First-principles data

amorphous 92TiO₂·8HfO₂; DFT-r2SCAN (remark: a learned potential made the glass); static dielectric constant: 30.239
amorphous Si₃₄Se₆₆; DFT-r2SCAN (remark: a learned potential made the glass); static dielectric constant: 5.741
amorphous TeO2, interstitial F; DFT-HSE06 (remark: this method failed its lab check; a learned potential made the glass); standard deviation over sites of the transition level above valence band (0/-1): 0.12 eV
amorphous 72.9Nb₂O₅·14Ga₂O₃·13.1SiO₂; r²SCAN+rVV10 (remark: a learned potential made the glass); density: 4.22 g/cm³